Calculated properties

intermetallic Sr₂Pd₇ (space group R3̄m) | r²SCAN | density of states at the Fermi level: 0.78 per eV per atom